Within r2SCAN on r2SCAN+rVV10 geometries, Gd on the Hf sublattice paired with a missing O atom at the 180° ferroelectric domain wall on (100) in polar orthorhombic (Pca2₁) Hf0.5Zr0.5O2 (tetragonal pattern flipped across the wall, polar layers aligned, layered cation order alternating along c, q = +1, sites (0, 0, 0) and (0.25, -0.25, 0.25) in the non-polar parent cell, 3-coordinated O site, 51 Å² of wall per defect, O passing through the cation plane as the wall moves) (remark: not checked against measurements; the wall slides freely from some places; a well on the path isn't counted; uncorrected for its images' field, which can attract the wall) is found to have an overall activation energy for the domain wall to cross the defect, easier direction of 1.485 eV and an overall activation energy for the domain wall to cross the defect, harder direction of 1.512 eV.